the MgNi6Ga(112) surface (P4/mmm, No. 123) was studied in DFT (PBEsol), where its work function equals 4.7 eV.